DFT-PBEsol run on copper dialuminide (I4/mcm), random substitution of aluminum by silver, c = 11.9/100 per lattice site, or 18% relative to Al sites only finished: typical Ag–Ag NN distance = 2.93 Å, typical nearest-neighbor distance from Ag to Cu = 2.67 Å, typical nearest-neighbor distance from Ag to Al = 2.66 Å, typical Cu–Cu NN distance = 2.36 Å, typical nearest-neighbor distance from Cu to Al = 2.52 Å, typical Al–Al NN distance = 2.74 Å